monoclinic ZrO2(-111) hydroxylated to 4.5 bridged OH groups/nm², surface Zr atom (bonded to 6 O; 1.3 Å below the adsorbate-free surface's top heavy atom) beside reacted Cl2 (split into Cl (on Zr) and ClHO (with OH from the slab, on Zr)), at a coverage of 0.75/nm² by PBEsol ΔSCF on r2SCAN+rVV10 geometries (remark: its lab check passed, but had no case like this; other products may be lower; less sure for a transition metal in a compound) -> Zr 3d5/2 relative binding energy (substrate line set to zero) 0.36 eV
reaction Ti(CH3CH(CH3)OH)N* → TiN* + CH3CH(CH3)OH* on N/Ti-terminated TiN(100) by harmonic transition-state theory on r2SCAN+rVV10//rev-vdW-DF2 (remark: the same calculation in rev-vdW-DF2 missed its lab check on barriers) -> log10 of the rate constant of the forward reaction in s⁻¹ at 200 °C 7.2, log10 of the rate constant of the forward reaction in s⁻¹ at 300 °C 8.1, log10 of the rate constant of the forward reaction in s⁻¹ at 400 °C 8.7, base-10 logarithm of the per-site reverse rate constant in s⁻¹ at 300 °C and unit coverages 12.1
SiO2 (P3121), α-quartz structure, in tension along [2-1-10], other stresses relaxed by RPBE (remark: past the peak, where the crystal may have given way) -> tensile stress (true) at 30.6% extension 36.1 GPa
a single Ru adatom on Cu(100) with Mn in a quarter of its top layer by RPBE (remark: not checked against measurements; functionals disagree on its spin; the added element's arrangement is assumed) -> lowest hopping diffusion barrier 0.858 eV, E_exch, barrier for swapping with a top-layer atom 0.761 eV
formation of HCO* and H* from adsorbed HCHO on (010)-oriented ScSi with Sc/Si surface termination (Miller indices for c < a < b) by rev-vdW-DF2 (remark: not checked against measurements; the program warned about an electronic state) -> ΔE of reaction with adsorbates at infinite separation 0.08 eV
amorphous InGaO_x (In/Ga = 3/1), O atom (bonded to 4 In at 2.13 to 2.31 Å), quenched, defect-free, sample ID 3 by r²SCAN (remark: such values missed their lab check; a learned potential made the glass) -> ¹⁷O quadrupole coupling constant (C_Q) 2.76 MHz, quadrupolar asymmetry parameter ηQ 0.27
BaHg (Pm-3m), structure optimized with r2SCAN by LAK -> average Fermi velocity 7.23 ×10⁵ m/s
titanium tin carbide MAX phase by RPBE + Boltzmann transport (remark: the same calculation in r2SCAN missed its lab check) -> phonon-limited electrical resistivity along a at 373 K 16.1 μΩ·cm, phonon-limited electrical resistivity along c at 373 K 41.6 μΩ·cm, phonon-limited electrical resistivity at 373 K, averaged over directions 20.3 μΩ·cm
5-atom Cu cluster on bare Si0.5Ge0.5(100), with buckled dimers (p(2×2)), not reacted with the substrate by r2SCAN+rVV10 (remark: this method missed its lab check; an atom lies within the surface; rests on an intact structure that is metastable against reacting with the surface) -> energy of the heaped or upright form less the flat-lying form -0.08 eV
F segregated at the Σ5 (210)[001] symmetric tilt grain boundary in bcc Mo, solute coverage of one atom per 0.89 nm² by r²SCAN (remark: not checked against measurements) -> solute energy at the most stable free-surface site on either side of the fracture, relative to substitutional solution in bulk Mo (negative = segregates) -5.96 eV
Al (aluminium), substitutional Hf atom by r²SCAN (remark: the same calculation in PBEsol missed its lab check) -> V_rel 7.3 Å³, slope of the defect formation energy versus biaxial strain in the (111) plane (tensile positive) -50 meV/%, formation energy change per unit tensile strain under [100] uniaxial stress -14 meV/%
low-density non-crystalline InGaZnO4 (mass density 4.75 g/cm³), O atom (of those within 4 Å) whose 1s level changes most at an O vacancy (charge +2) by r²SCAN (remark: such values missed their lab check; a learned potential made the glass; some sites aren't minima in HSE06; some sites include a lasting rearrangement of the glass) -> mean abs(C_Q) of ¹⁷O bonded to 3 In and 1 Zn (3 sites) 3.61 MHz, mean abs(C_Q) of ¹⁷O bonded to 1 In and 2 Ga (4 sites) 5.82 MHz, size of the quadrupole coupling C_Q of ¹⁷O (mean over the 5 sites where it's bonded to 1 In, 1 Ga and 1 Zn) 5.35 MHz
dissociation step *cyclo[CH(SiH2)CHCHCHCH] → *C5H5 + *SiH2 on MoSi2(10-11) (hexagonal, Si-terminated) by rev-vdW-DF2 (remark: this method missed its lab check; no saddle was found on the path) -> activation energy along the proposed path, from the adsorbed reactant 0.88 eV
Al-terminated Al3Ti(110) slab with adsorbed cyclo[CH2CH2CH2CH2CH2] by optB88-vdW//rev-vdW-DF2 (remark: the same calculation in rev-vdW-DF2 missed its lab check on binding energies) -> adsorption Gibbs free energy ΔG_ads(T, p) at T = 200 °C and p = 10 Pa, harmonic approximation 0.67 eV, adsorption Gibbs free energy ΔG_ads(T, p) at T = 300 °C and p = 10 Pa, harmonic approximation 0.90 eV, adsorption Gibbs free energy ΔG_ads(T, p) at T = 400 °C and p = 10 Pa, harmonic approximation 1.12 eV
wurtzite-type Al0.67Sc0.33N containing Ge at 18.8% of cation sites and charge-balancing cation vacancies at 6.25% of cation sites, 0 GPa, Al20Sc16Ge9N48 quasirandom supercell, single configuration, one polar domain by HSE (remark: the same calculation in r2SCAN+rVV10 missed its lab check) -> piezoelectric tensor component d33 22.2 pm/V, piezoelectric tensor component d31 -7.2 pm/V, piezoelectric tensor component d15 -2.1 pm/V, effective d33,f of a film clamped by its substrate, along c 13.72 pm/V
surface reaction CNH_ads → NH_ads + C_ads at the Al/Sc-terminated (111) surface of Al3Sc by rev-vdW-DF2 -> TS C···N distance (bond cleavage) 1.96 Å, magnitude of the TS imaginary frequency with the slab atoms held fixed 391 1/cm, net charge on the adsorbate at the saddle point (Bader partitioning) -3.25 e, zero-point energy correction to the forward activation energy -0.05 eV
single Pb adatom on monolayer MoS2 by r2SCAN+rVV10 -> shortest distance to an S atom at the most stable adsorption site 2.63 Å, height above the topmost atom of the clean surface at the most stable adsorption site 2.61 Å, Bader charge at the most stable site 0.34 e, magnitude of the adatom's Hirshfeld magnetic moment (spin only) at the lowest-energy site 1.32 μ_B
the gas-phase dissociative electron attachment e⁻ + BH2(NMe2) → BH(NMe2) + H⁻ by B2GP-PLYP-D3(BJ)//ωB97X-D3(BJ) (remark: not checked against measurements) -> 0 K thermochemical threshold energy 3.95 eV
2H-MoSe2 (P63/mmc) containing 2.0×10²¹ cm⁻³ substitutional Ta_Mo defects (12.5% of Mo sites), layered bulk crystal, periodic neutral dopants, pristine r2SCAN+rVV10 cell, no SOC by LAK on r2SCAN+rVV10 geometries (remark: the same calculation in HSE06 missed its lab check) -> hole optical mass from rigid-band filling of the pure host to the same carrier concentration 1.05 m₀, rigid-band unscreened plasma energy of the pristine host at equal hole density 1.63 eV
Al2Me6 adsorbed on hydroxylated α-Al2O3(0001), with 15.3 bridging OH per nm², molecular adsorption, coverage 0.73 nm⁻² by r2SCAN+rVV10 (remark: partly dissociated, with a bond stretched by over 18%) -> surface deformation energy 0.53 eV, molecular deformation energy on adsorption 1.70 eV, interaction energy of the strained adsorbate and surface in the distortion/interaction analysis -3.59 eV, non-local dispersion part of the adsorption energy -0.57 eV
Si(100)-(2×1) slab fully H-capped at the dimers, one H per dimer atom, etch step (*Ge)2(*GeH)SiH + HCl(g) → (*Ge)2SiHCl + *GeH2 (HCl breaking the Si-Ge dimer bond; Ge in place of three of the site's Si neighbours), simulation cell with a 1.18 nm² cross-section parallel to the surface by HSE06-D3(BJ)//r2SCAN+rVV10 (remark: not checked against measurements) -> binding energy of the reactant on the surface before reaction (negative if bound) -0.16 eV, ΔE_rxn (separated reactants → product) -0.83 eV
gas-phase dissociative ionization e⁻ + Ru(allyl)Br(CO)3 → Ru(allyl)Br(CO)2⁺ + CO + 2 e⁻ by r2SCAN-D4//ωB97X-D3(BJ) (remark: not checked against measurements) -> 0 K thermochemical threshold energy 9.64 eV
Ta substituting for Ni at the Σ3 (112)[1-10] symmetric tilt grain boundary in CsCl-type NiAl, substituting on the most open Ni site, one solute atom per 0.80 nm² by r²SCAN (remark: not checked against measurements) -> bulk-to-segregation-site energy difference for the solute, substitutional in bulk NiAl as reference (negative = exothermic segregation) -0.95 eV
CaZn5 (P6/mmm), structure optimized with r2SCAN by LAK + Boltzmann transport with a constant mean free path (remark: the same calculation in r2SCAN missed its lab check) -> apparent charge-carrier density from the modulus of the mean Hall constant at 295 K 4.62 ×10²² cm⁻³, carrier Hall mobility normalised to a mean free path of 1 nm at 295 K 1.11 cm2/V·s
Si–Si bond rupture in aqueous medium with F⁻ as the etching species (silicon represented by the cluster Si(OH)3–SiH3), explicit solvation by 2 further H2O, 1 mol dm⁻³ etchant, by an associative mechanism by ωB97M-V/C-PCM//B3LYP-D4 (remark: this method missed its lab check; B3LYP-D4 and ωB97M-V disagree, so the saddle may be misplaced) -> ΔG‡ at 25 °C (maximum rise in G from the reactants or any prior minimum) 35.6 kJ mol⁻¹, log10(k_Eyring/s⁻¹) per bond at 25 °C with 1 mol/L etchant 6.6
bare a-HfO2, MoCl5 adsorbed, cell footprint 1.19 nm² by transition-state theory on HSE06-D3(BJ)//r2SCAN+rVV10 (remark: not checked against measurements; one patch of a glass that a learned potential made) -> Arrhenius parameter Ea of molecular desorption at 250 °C 3.45 eV, 150 °C rate constant for desorption as the intact molecule, as log10(k/s⁻¹) -22.6, 250 °C rate constant for desorption as the intact molecule, as log10(k/s⁻¹) -14.7, 350 °C rate constant for desorption as the intact molecule, as log10(k/s⁻¹) -9.4, 450 °C rate constant for desorption as the intact molecule, as log10(k/s⁻¹) -5.5
clean W(110), reaction CoCp(CO)2 → Co(C5H5)(CO)* + CO* (CoCp(CO)2 = dicarbonyl(cyclopentadienyl)cobalt), cell footprint 1.13 nm² by r2SCAN+rVV10 (remark: not checked against measurements) -> energy change from isolated reactants to adsorbed products, surface annealed -5.42 eV
gas-phase dissociative ionization e⁻ + Co(EtCp) → Co + EtCp⁺ + 2 e⁻ by B2GP-PLYP-D3(BJ)//ωB97X-D3(BJ) (remark: not checked against measurements; a ground state's spin is unsure) -> 0 K thermochemical threshold energy 10.68 eV
LaPdTl (P-62m), r2SCAN structure by GGA-PBEsol -> average Fermi velocity 3.67 ×10⁵ m/s
polar orthorhombic (Pca21) ZrO2 with Gd on 6.25% of the cation sites and compensating vacancies on 1.56% of the O sites, (001) film at 0% biaxial strain, one quasi-random Zr30Gd2O63 cell, single domain, axis 1 the long one and 3 along the polarization as counted from fluorite by GGA-PBEsol (remark: not checked against measurements) -> d33,f along the film normal -3.20 pm/V
gaseous IrI(CO)2⁻, doublet, anion of: dicarbonyliodoiridium by ωB97X-D3(BJ) -> Ir–I distance 2.638 Å, centre-to-ligand Ir–C distance 1.835 Å, angle C-Ir-C 97 °, minimum C-Ir-I angle 121 °, largest C–Ir–I bond angle 143 °
Al2Ti (Cmmm), Ti vacancy, in the setting with a < b by PBEsol + transition-state theory with r2SCAN vibrations (remark: the same calculation in r2SCAN missed its lab check on diffusion in compounds; a lower path may exist) -> log10 Dd ∥ c (defect diffusivity in cm²/s, T = 300 °C) -27.5